Computed values

| compound | symmetry | functional | volume per atom [Å3/atom] |
|---|---|---|---|
| KFeInH6 (potassium iron indium hydride) | P312 | r2SCAN | 11.8 |